crystal	case	theory	shortest Al-Cu distance [Å]	Bader charge of the Al solute [e]	expansion normal to the boundary, relative to the clean one [Å]
Al at the Σ19 symmetric tilt GB in fcc Cu with boundary plane (331) and tilt axis [1-10]	substituting for Cu, 0.9 solute atoms per nm²	DFT (r2SCAN)	2.54	1.60	0.02